Calculated properties

hydroxylated wurtzite ZnO(0001), with 5.6 bridging OH per nm², ordered monolayer of the aminosilane C8H21NSi (O-H* + R-SiMe2(NMe2) → O-SiMe2R* + HNMe2, R = butyl), 2.22 molecules per nm², 2 per cell / BEEF-vdW on rev-vdW-DF2 geometries (remark: this kind of calculation missed its lab check; the polar slab has an unscreened field; such changes were mostly too negative) / Φ_coated − Φ_uncoated (step in E_vac at zero band bending): 0.69 eV